1. the reaction ScI3* + H* → ScI2* + HI* on Al/Sc-terminated Al3Sc(111): optB88-vdW//rev-vdW-DF2 (remark: the same calculation in rev-vdW-DF2 missed its lab check; no saddle, and the path may rise further; the top lies below the separated reactants or products) energy of the proposed path's top above the separately adsorbed reactants 2.34 eV
2. Langmuir–Hinshelwood step Zn(C<sub>2</sub>H<sub>5</sub>)<sub>2</sub>* + MoO<sub>2</sub>Br<sub>2</sub>* → Zn(C<sub>2</sub>H<sub>5</sub>)<sub>2</sub>Br* + MoO<sub>2</sub>Br* on Mo(110): RPBE//rev-vdW-DF2 (remark: no saddle, and the path may rise further; a reactant or product has no intact minimum) energy of the proposed path's top above the separately adsorbed reactants 1.16 eV
3. reaction Ni(tmeda)Cl2* + SiH3* → Ni(tmeda)Cl* + SiH3Cl* on Ni/Si-terminated NiSi(111), tmeda: tetramethylethylenediamine: optB88-vdW//rev-vdW-DF2 (remark: the same calculation in rev-vdW-DF2 missed its lab check; no saddle, as the path falls straight to the products; further bonds break past the saddle) energy of the proposed path's top above the separately adsorbed reactants 0.89 eV
4. the reaction CH3C(C)OH* + O* → CH3C(C)O* + OH* on Ru(0001): optB88-vdW//rev-vdW-DF2 (remark: the same calculation in rev-vdW-DF2 missed its lab check; no saddle was found on the path; the top lies below the separated reactants or products) energy of the proposed path's top above the separately adsorbed reactants 0.34 eV
5. surface reaction NH<sub>3</sub>* + Br* ⟶ NH<sub>2</sub>* + HBr* on the N/Ti-terminated TiN(100) slab: rev-vdW-DF2 (remark: this method missed its lab check; freeing the products takes more than this barrier; a lower minimum lies just before the saddle; no saddle was found on the path; a reactant or product has no intact minimum) energy of the proposed path's top above the separately adsorbed reactants 2.06 eV
6. Langmuir–Hinshelwood step IrF<sub>5</sub>* + AlH<sub>3</sub>F* → IrHF<sub>5</sub>* + AlH<sub>2</sub>F* on Ir(111): optB88-vdW//rev-vdW-DF2 (remark: the same calculation in rev-vdW-DF2 missed its lab check; a bond is so stretched that an adsorbate may be little more than its pieces; the barrier may be far too high, as the path may not begin at the reactant's lowest pose; no saddle, and the path may rise further) energy of the proposed path's top above the separately adsorbed reactants 2.17 eV
7. surface step HI* + O* → OH* + I* over Al/Co-terminated CoAl(110): r²SCAN+rVV10//rev-vdW-DF2 (remark: the same calculation in rev-vdW-DF2 missed its lab check; no saddle was found on the path; the slab's lower magnetic state isn't used) energy of the proposed path's top above the separately adsorbed reactants 0.08 eV
8. the reaction Mo(NH2)Br2* + H* → Mo(NH2)Br* + HBr* on Mo/N-terminated β-Mo2N(001): RPBE//rev-vdW-DF2 (remark: close to its periodic image, so may depend on the cell's size; no saddle, and the path may rise further) energy of the proposed path's top above the separately adsorbed reactants 2.14 eV
9. the reaction iPr-amd* + HI* → HiPr-amd* + I* on Cu(111), HiPr-amd: N,N'-diisopropylacetamidine, iPr-amd: N,N'-diisopropylacetamidinate: RPBE//rev-vdW-DF2 (remark: probably too high; no saddle, as the path falls straight to the products) energy of the proposed path's top above the separately adsorbed reactants 0.10 eV
10. the reaction Al(C2H5)3F* + TiF3* → Al(C2H5)2F* + Ti(C2H5)F3* on Al-terminated Al3Ti(110): rev-vdW-DF2 (remark: this method missed its lab check; no saddle was found on the path) energy of the proposed path's top above the separately adsorbed reactants 0.09 eV
11. reaction RhCl(CO)<sub>2</sub>* + H* → Rh(CO)<sub>2</sub>* + HCl* on Rh(111) precovered with 11.9 H per nm², A = 1.01 nm²: r²SCAN+rVV10//rev-vdW-DF2 (remark: the same calculation in rev-vdW-DF2 missed its lab check on clean surfaces' barriers; no saddle was found on the path; the slab's lower magnetic state isn't used) energy of the proposed path's top above the separately adsorbed reactants 1.66 eV
12. the reaction H2O* + I* → HI* + OH* on Si-terminated NiSi2(111): r²SCAN+rVV10//rev-vdW-DF2 (remark: the same calculation in rev-vdW-DF2 missed its lab check; a lower minimum lies just before the saddle; no saddle was found on the path; the top lies below the separated reactants or products) energy of the proposed path's top above the separately adsorbed reactants 0.23 eV
13. the reaction AlF* + H* → Al* + HF* on Al/Rh-terminated RhAl(110): RPBE//rev-vdW-DF2 (remark: no saddle was found on the path; the top lies below the separated reactants or products) energy of the proposed path's top above the separately adsorbed reactants 2.41 eV
14. step HI* + O* → OH* + I* on the (0001) facet of Co: rev-vdW-DF2 (remark: this method missed its lab check; no saddle, as the path falls straight to the products) energy of the proposed path's top above the separately adsorbed reactants 0.03 eV
15. formation of HCl* and Zn* from ZnCl* and H* on Ni(111): optB88-vdW//rev-vdW-DF2 (remark: the same calculation in rev-vdW-DF2 missed its lab check; no saddle was found on the path) energy of the proposed path's top above the separately adsorbed reactants 1.53 eV
16. the reaction TaH* + H* → Ta* + H2* on N-terminated ε-TaN(10-11): rev-vdW-DF2 (remark: this method missed its lab check; probably too high; no saddle, and the path may rise further; a reactant or product has no intact minimum) energy of the proposed path's top above the separately adsorbed reactants 2.05 eV